According to PBEsol, Al<sub>5</sub>Rh<sub>4</sub>Ru (P4/mmm, no. 123) has an average DOS within approximately ±0.2 eV of the Fermi level of 0.234 states/eV per atom, a G<sub>VRH</sub> of 119.9 GPa, a modulus of elasticity (Hill average) of 303.0 GPa, an elastic constant C<sub>11</sub> of 366.3 GPa, an elastic constant C<sub>12</sub> of 140.8 GPa and an elastic constant C<sub>13</sub> of 133.3 GPa.

According to r2SCAN, K<sub>4</sub>P<sub>2</sub>PtS<sub>8</sub> (P-1, no. 2) has a volume of 26.5 Å^3/atom.